DFT results

IrNiSi (F-43m) was studied in r²SCAN, where its heat of formation equals -0.58 eV per atom.
Within r²SCAN, the Hf2Rh6C (1 1 1) surface (Fm-3m, no. 225) (slab thickness = 4.6 Å) is found to have a mean distance to the closest neighbouring atom of 2.171 Å, a z_max − z_min of the slab's atomic positions of 2.216 Å and a shortest interatomic distance of 2.024 Å.
Within r²SCAN, the Cu2ZrSSeTe (0 0 1) surface (C2/m, no. 12) (slab thickness = 14.0 Å) is found to have a surface energy per unit area of 0.39 J/m2.
Within SOGGA, a Ni atom occupying a Co lattice site (11-fold site) in CaCo6As4 (P-6m2, no. 187) (substituted fraction x = 1/18) is found to have an energy of substitution of -0.03 eV.
Within optB88-vdW, the (110) surface of Sc5Ru4Rh (P4/mmm) (6.7 Å film) is found to have a work function of 4.52 eV.
LaIr2In2 (I4/mmm) was studied in PBEsol, where its heat of formation equals -0.40 eV per atom.
An Ag atom occupying a Si lattice site in zinc silicate-II (substituted fraction x = 1/8) was studied in PET-OMat-S (machine-learned potential), where its energy of substitution equals 11.36 eV.
The (100) surface of Y4AsTe3 (I4/mmm) (9.0 Å film) was studied in HSE06 (remark: doubtful), where its average DOS within approximately ±0.2 eV of the Fermi level equals 0.393 states/eV per atom.
A neutral C interstitial in La6PtSe3S2 (P-1) (36-atom cell) was studied in HISS, where its average DOS within approximately ±0.4 eV of the Fermi level equals 0.402 states/eV per atom.
Within PBEsol, the (11-20) surface of La5NS4 (R-3m) (4.0 Å film) is found to have a work function of 2.36 eV.
A neutral N interstitial in LaRuPd2Al4 (R-3m) (32-atom cell) was studied in LDA, where its average DOS within approximately ±0.4 eV of the Fermi level equals 0.390 states/eV per atom.
A neutral Ba vacancy (9-fold site) in Ba3Ru2O7 (I4/mmm, no. 139) (supercell size: 24 atoms, reference: pure elements) was studied in r²SCAN, where its defect formation energy equals 5.83 eV.
the MgRuAs (10-10) surface (P-62m, no. 189) (slab thickness = 5.8 Å) was studied in HSE12, where its work function equals 4.01 eV.
A Sn atom occupying a Ge lattice site in zinc germanate (I4_1/amd, no. 141) (substituted fraction x = 1/4) was studied in PBEsol, where its energy of substitution equals 0.69 eV.
Within HSE06, Sr2Au4InGa3 (P-4m2) is found to have an average DOS within approximately ±0.4 eV of the Fermi level of 0.375 states/eV per atom.
Within LDA, the (100) surface of LaGa3Al (I4mm) (4.5 Å film) is found to have a work function of 4.46 eV.